{"formula": "K2MgCl4", "sg": "Fd-3m", "case": "(100) surface", "xc": "r2SCAN+rVV10", "surface energy [J/m^2]": 0.3}
{"formula": "TlAg2Zn2(AsO4)3", "sg": "I4_1/acd", "case": "(100) facet", "xc": "r²SCAN", "remark": "may be polar", "surface energy [J/m^2]": 0.8}
{"formula": "LiRuRhSn", "sg": "F-43m", "case": "(100) facet", "xc": "r2SCAN+rVV10", "surface energy [J/m^2]": 2.1}
{"formula": "HgHf2Zr2N3", "sg": "P6_3/mmc", "case": "(0001) facet", "xc": "r²SCAN", "surface energy [J/m^2]": 1.6}